Simulation summary

According to RPBE-D3(0) on r2SCAN+rVV10 geometries, one Se atom on free-standing monolayer h-BN with a 21.8° tilt grain boundary of pentagons and heptagons containing N–N bonds (the relaxed defect's two sides differ, and one is called the upper) (remark: barely checked against measurements) has a BE at the most stable site (vs. gas-phase atom, positive if bound) of 1.46 eV and a deepest-site energy referenced to an adatom on the defect-free sheet of -1.06 eV. According to r2SCAN+rVV10 with PBEsol's Born charges and ε∞, perovskite-phase GdScO$_3$ ((110) film at +2% biaxial strain, space group Pnma, pseudocubic axes a ≤ b, single domain at 0 K and fixed strain) (remark: not checked against measurements) has an average static dielectric constant of 24.5, a static ε$_r$ perpendicular to the film surface of 23.9, a static κ along the a axis of 22.4, a static κ along the b axis of 22.4 and a c-axis static dielectric constant of 28.7. According to r2SCAN+rVV10, one triplet O2 molecule in glassy La$_2$Si$_2$O$_7$ (at one cell's bottleneck, in a ring of 4 La and 4 O atoms, centred 1.38 Å from the nearest atom of the undisturbed glass, closest contact O to O 2.40 Å) (remark: not checked against measurements; a learned potential made the glass; bonds of the glass change; the search can miss sites where the gas takes an electron or reacts) has an E$_a$ for permeation (highest transition state on the easiest route through the glass vs. the free gas) of 1.66 eV, a migration energy E$_m$ (deepest site to the peak of the lowest-barrier path across the glass) of 1.21 eV and a zero-point energy correction to the permeation barrier of 0.05 eV. According to CCSD(T)//ωB97X-D3(BJ), the gas-phase dissociative ionization e⁻ + Ti(NH2)2(NMe2) → Ti(NH2)2 + NMe2⁺ (rearranged) + 2 e⁻ (remark: not checked against measurements) has a thermodynamic threshold (T = 0 K) of 9.59 eV. According to transition-state theory on HSE06-D3(BJ)//r2SCAN+rVV10, the reaction GaCl3(g) → GaCl2* + Cl* (dissociative adsorption) at two atoms of one trimer (bare As and bare As) on clean GaAs (111)B substrate with the (2×2) surface structure (1.66 nm² cell) (remark: r2SCAN+rVV10 missed its lab check on barriers) has a decadic logarithm of the rate per available site in 1/s, from the gas phase over the barrier, at 1 Torr and 400 °C of -0.3, a decadic logarithm of the rate per available site in 1/s, from the gas phase over the barrier, at 1 Torr and 550 °C of 0.2, a decadic logarithm of the rate per available site in 1/s, from the gas phase over the barrier, at 1 Torr and 700 °C of 0.5, a log10 of the surface reaction rate constant in s⁻¹, starting from the adsorbed state, at 400 °C of 3.0, a log10 of the surface reaction rate constant in s⁻¹, starting from the adsorbed state, at 550 °C of 4.8 and a log10 of the surface reaction rate constant in s⁻¹, starting from the adsorbed state, at 700 °C of 6.1. According to rev-vdW-DF2, Al(N(CH3)2)3 adsorbed on Al-terminated RuAl(100) precovered with 1.9 chd per nm² (1.61 nm² cell, chd: 1,3-cyclohexadiene) has a Bader charge on the adsorbate (net) of -0.45 e, a work function change upon adsorption, ΔΦ of 0.26 eV and a harmonic ν$_{max}$ of the adsorbate of 3042 cm^-1. At the RPBE at r2SCAN's lattice level, a Si–Ge defect pair (Si$_{\mathrm{La}}$–Ge$_{\mathrm{La}}$) in hexagonal lanthanum oxide (P$\bar{3}$m1) (charge 0, C1 but nearly Cs symmetry, local vibrational mode: the highest of 4 found about its light atoms, mainly a stretch of O-Si) (remark: its lab check passed, but had no case like this) shows a harmonic frequency ω of 872 cm^-1. At the DFT-HSE06 level, Ti on Si's site next to interstitial N in 4H-SiC (P63mc) (4H polytype, charge 0, spin 1/2, on the quasi-cubic site of Si, about Cs symmetry, nucleus: C with 4 Si at 1.85 to 1.90 Å, 2.56 Å from the atom with the most spin, mean of 2 alike) shows a ¹³C isotropic hyperfine parameter a$_{iso}$ of 19.7 MHz, a ¹³C anisotropic hyperfine parameter b (A∥ = a + 2b) of 3.74 MHz, an atomic spin population (Voronoi partitioning) of 0.033 electrons, a local s-channel spin population (PAW-sphere projection) of 0.003 electrons and a p-orbital spin population in the atom's PAW sphere of 0.018 electrons. At the HSE06 on r2SCAN geometries level, S-doped AlAs (F-43m, 6.25% of As sites substituted, 1.4×10²¹ cm⁻³) (periodic array of neutral dopants, at the undoped r2SCAN lattice, no spin-orbit coupling) (remark: not checked against measurements) shows a band velocity at E$_F$ normalised to the undoped value after correction for band folding by the dopant array of 1.02, a Bloch character of the unfolded band at the Fermi energy of 95 %, a S band character at E$_F$ of 4.7 % and a percentage contribution of the replaced atom to the undoped band at the Fermi level of 2.2 %. At the G0W0@ωB97X-D3(BJ)//ωB97X-D3(BJ) level, gaseous Te(tBu)F (name: (tert-butyl)fluorotellurium) shows an ionisation energy of occupied level 1, counted from the highest, degenerate levels grouped of 8.1 eV. At the r2SCAN+rVV10//rev-vdW-DF2 level, iodine transfer from cyclo[CH(SiI)CHCHCHCH]* to the Si-terminated ZrSi$_2$(021) surface (axes c < a < b), giving cyclo[CH(Si)CHCHCHCH]* + I* (remark: not checked against measurements) shows a reaction energy with each species adsorbed separately of -0.92 eV. At the DFT-r2SCAN level, an O atom (bonded to 2 Ga and 1 Zn; 3.14 Å from the defect) at interstitial H (charge -1; as a hydroxyl; nearest metals Ga at 2.5 Å, In at 2.7 Å, In at 3.0 Å, Ga at 3.1 Å and Zn at 3.1 Å) in amorphous mixed oxide of indium, gallium and zinc in the atomic proportions 1:2:1 (remark: such values missed their lab check; a learned potential made the glass; it may ionize in a larger cell; metals trap two of the electrons, and in HSE06 such forms are almost never as stable as charge +1) shows a C_Q(¹⁷O) of 5.10 MHz and an asymmetry η$_Q$ of the quadrupole coupling tensor of 0.74. According to r2SCAN+rVV10, N adsorbed on clean Si(100)-p(2×2) with tilted dimers, 6.8 atoms/nm² (1.18 nm² cell) (remark: a rebuilt layer, which a real surface needn't reach) has a pre-modification mean Bader charge of surface Si that becomes bonded to 2 added N of 0.08 e, an average Bader charge on surface Si atoms with 2 added N, after surface modification of 1.55 e, an average initial length of the Si–Si back bonds left unbroken by the modification, for surface Si atoms that bond to 2 added N of 2.359 Å and a mean Si–Si back-bond length after modification, intact back bonds of surface Si bonded to 2 added N of 2.349 Å. At the HSE06 + transition-state theory with a kT/h prefactor level, a Ge dangling bond with two Ge and one Si back-bond near the SiO$_2$/Si$_{0.25}$Ge$_{0.75}$(001) interface, the Si$_{0.25}$Ge$_{0.75}$ relaxed (0.5 Å into the Si0.25Ge0.75 from interface 2, total charge 0, reaction: Ge-H + H2O → Ge-OH + H2) (remark: one path at one site in one model; the products have a lower arrangement; not checked against measurements) shows a log10(k$_{reverse}$ [s⁻¹]) at 125 °C, incl. ZPE of 2.1 and a log10(k$_{reverse}$ [s⁻¹]) at 400 °C, incl. ZPE of 6.7. At the LAK on r2SCAN geometries level, an O atom (bonded to 3 In at 2.05 to 2.12 Å) in a-In-Ga-O (cation ratio In:Ga = 3:1) (defect-free, quenched sample 8) (remark: such values missed their lab check; a learned potential made the glass) shows a C_Q(¹⁷O) of 5.06 MHz. At the DFT-HSE06 level, a Cl substitutional on O (Cl$_{\mathrm{O}}$) in cubic yttrium oxide (Ia$\bar{3}$) (net spin 0 μB at charge +1 and 1 μB at charge 0) (remark: from an extrapolated curve; such barriers missed their lab check, and real ones can be far lower) shows a classical barrier for electron capture at charge state +1 (configuration-coordinate diagram) of 0.04 eV and a Marcus barrier for conduction-band electron capture by the +1 charge state of 0.05 eV. According to DFT-r2SCAN, an In atom (bonded to 6 O; 3.53 Å from the defect) at interstitial H (charge -1; as H on metal; nearest metals Ga at 1.7 Å, Ga at 1.9 Å, In at 3.3 Å, Ga at 3.4 Å and Ga at 3.4 Å) in a-In-Ga-O (cation ratio In:Ga = 1:2) (remark: not checked against measurements; a learned potential made the glass; usually not the lowest form at this charge; without the cell's charged background, about 0.2 eV higher per unit of positive charge; with the core hole its sign may differ) has an initial-state In 1s binding energy relative to the average for indium in the defect-free film of -0.54 eV and an initial-state chemical shift of the In 1s XPS binding energy from the same atom's defect-free value of -0.05 eV. At the r2SCAN+rVV10 level, the reaction O-H* + O-Ti(OEt)3* → (O)2Ti(OEt)2* + EtOH (later ligand exchange; following O-H* + Ti(OEt)4 → O-Ti(OEt)3* + EtOH; the grafted Ti is bonded to one O of the surface) on amorphous SiO$_2$ surface with 4.1 OH groups per square nanometer (1.45 nm² cell) (remark: one patch of a glass that a learned potential made) shows a vacuum-aligned highest occupied eigenvalue of the initial slab of -7.02 eV, a lowest unoccupied energy level of the starting slab with respect to vacuum of -2.39 eV and a change in the supercell dipole moment along the outward surface normal from the pre-reaction surface to the TS of 0.00 e Å. At the r2SCAN on HSE06 geometries level, Hg on C's site in C (Fd-3m) (charge +1, spin 3/2, about Td symmetry, nucleus: C with 4 C at 1.49 to 1.56 Å, 1.49 Å from the atom with the most spin, mean of 12 alike) (remark: in a test radical the isotropic part was over 25% off the all-electron value) shows a ¹³C isotropic hyperfine parameter a$_{iso}$ of -4.94 MHz and a ¹³C anisotropic hyperfine parameter b (A∥ = a + 2b) of 0.74 MHz. At the DFT-HSE06 level, Hf$_{0.25}$Zr$_{0.75}$O$_2$ in the tetragonal P42/nmc structure with Ba replacing 3.12% of the cations, charge-balanced by vacancies on 1.56% of the O sites (stress-free, one quasi-random Zr24Hf7BaO63 cell) (remark: not checked against measurements; the tetragonal cell is distorted, and is tetragonal only on average) shows a theoretical band gap (counting any defect levels) of 5.60 eV. According to ωB97X-D3(BJ), gaseous RuH(CH3O)(CH3)Cp(CO) has a net dipole moment of 4.01 D. According to r2SCAN+rVV10, a vacuum-separated Hf$_{0.5}$Zr$_{0.5}$O$_2$ (001) slab containing 6 cation layers and constructed from the monoclinic structure (space group P21/c) (Hf and Zr in alternate planes, 2×1 cell, bare, doped with 2 N for O and 1 O vacancy per 53 Å² cell, dopants in the second cation layer at the face with the lower vacuum level before doping) (remark: not checked against measurements) has an energy of solution of nitrogen from NH$_3$, releasing H$_2$O of 3.251 eV per N and a change with doping in E$_{vac}$(high) − E$_{vac}$(low), with high and low denoting the faces as ranked before doping of -0.15 eV. At the rev-vdW-DF2 level, subsurface interstitial F under the Ru/Si-terminated CsCl-type RuSi(110) surface (the most weakly bound atom of an adsorbed layer of 9.6 F atoms/nm² (7 per cell), with the others left on the surface, most stable site up to 2.15 Å deep) (remark: this method missed its lab check on pure metals; a host atom moved far off its site; metastable, as a structure with a displaced host atom lies over 1 eV lower; reference state: metastable, as a structure with another adatom moved lies lower) shows an E$_{rel}$ with respect to F_ads of 3.69 eV. According to DFT-r2SCAN, an O atom (bonded to 1 In and 2 Ga; 3.55 Å from the defect) at an O vacancy (charge +2; the missing O was bonded to 1 In, 1 Ga and 2 Zn; nearest metals Ga at 2.1 Å, Zn at 2.4 Å, In at 2.6 Å, Zn at 2.8 Å and In at 3.1 Å) in amorphous mixed oxide of indium, gallium and zinc in the atomic proportions 2:1:2 (remark: not checked against measurements; a learned potential made the glass; includes a lasting rearrangement of the glass; without the cell's charged background, about 0.2 eV higher per unit of positive charge; with the core hole its sign may differ) has an initial-state O 1s binding energy relative to the average for oxygen in the defect-free film of 0.51 eV and an initial-state chemical shift of the O 1s XPS binding energy from the same atom's defect-free value of 0.63 eV. At the ωB97M-V/C-PCM//B3LYP-D4 level, the acidic hydrolysis of GeF$_3$-OSiH$_3$ (model cluster for the oxide of SiGe) at its Ge–O bond using H$_3$O⁺ in aqueous medium (3 further explicit waters, etchant at 1 mol/L, associative path) (remark: this method missed its lab check; the change with temperature is unreliable) shows a log₁₀(k$_{TST}$/s⁻¹) per bond (80 °C, [etchant] = 1 M) of 2.7 and a log₁₀(k$_{TST}$/s⁻¹) per bond (160 °C, [etchant] = 1 M) of 2.5. According to r2SCAN on HSE06 geometries, a Na–N defect pair (Na$_{\mathrm{Zn}}$–N$_{\mathrm{O}}$) in zincite (zinc oxide) (charge -1, spin 1/2, about C3v symmetry, nucleus: Na with 3 O at 2.16 to 2.17 Å and 1 N at 2.30 Å, part of the defect, 2.3 Å from the atom with the most spin) has a ²³Na quadrupolar coupling constant C$_Q$ of 4.31 MHz and an atomic spin population (Voronoi partitioning) of 0.034 electrons. According to DFT-PBEsol, the band of the antisymmetric C-H stretch of CH3 bonded to N (the higher in wavenumber of 2 such; 6 modes per cell) at the reacting site after the step Hf(NEtMe)4 → Hf(NEtMe)3* + NEtMe* on unpassivated Ge(100) reconstructed into asymmetric dimers with p(2×2) periodicity (1.3 nm² cell) (remark: not checked against measurements; another conformer than in r2SCAN+rVV10; the product may have lower forms; rough, from few k-points) has an integrated IR absorption intensity per cell, summed over both in-plane polarisations of 69 km/mol. According to RPBE, Pt5 on θ-TaN(0001) terminated by a full NH layer in place of the next N (unreacted with the surface) (remark: the same calculation in r2SCAN+rVV10 missed its lab check; a lower flat form between the capping groups may have been missed; another search's cluster is lower in this method; a larger cell may hold a lower, longer shape; rests on an intact structure that is metastable against reacting with the surface; an idealized termination) has a heaped or upright minus flat-lying energy difference of -0.66 eV. At the DFT-HSE06 level, a Ti substitutional on Hf (Ti$_{\mathrm{Hf}}$) in ferroelectric orthorhombic hafnium oxide (charge +1, spin 1/2, about C1 symmetry, nucleus: Hf with 7 O at 2.03 to 2.26 Å, 2.26 Å from the atom with the most spin) (remark: hardly checked against measurements for such a metal; a lower, rearranged state exists; the electron may be partly the host's own; the isotropic part lacks core polarization) shows an A$_{iso}$(¹⁷⁷Hf) of -8.50 MHz and a dipolar ¹⁷⁷Hf hyperfine coupling constant T (A∥ = a$_{iso}$ + 2T) of 0.37 MHz. At the r2SCAN+rVV10 level, the etch step (*NH)(*O)Si(OH)2 + H2O(g) → (*O)Si(OH)3 + *NH2 (H2O breaking the Si-N back bond; once the site has reacted with 1 H2O) on amorphous Si$_2$N$_2$O terminated with 1.7 NH$_2$, 3.4 OH and 3.4 NH groups per nm² (at the Si that starts bonded to O at 1.62, O at 1.63, O at 1.66 and N at 1.71 Å, whose 1.71 Å bond breaks, 1.18 nm² cell) (remark: its edge-sharing tetrahedra may be unusually reactive; one patch of a glass that a learned potential made; one site of one small amorphous model; the surface is metastable, as it has a lower form) shows a length of the newly formed Si–O bond in the product of 1.64 Å and a length of the newly formed N–H bond in the product of 1.01 Å. At the DD-RSH-CAM level, a Cd substitutional on In (Cd$_{\mathrm{In}}$) in indium antimonide-I (remark: this method missed its lab check) shows a highest stable charge state of 0.00 e and a lowest stable net charge of -1 e. At the r2SCAN+rVV10 level, NiCp2 adsorbed on bare C54-TiSi2(001) (coverage 0.64 per nm², intact) (remark: partly dissociated, with a bond stretched by over 18%; the thin slab distorts; the surface is metastable, as it has a lower form; a bond of the surface opens) shows an energy cost of deforming the surface to its adsorbed geometry of 2.58 eV and an interaction energy of the deformed adsorbate and surface of -9.85 eV.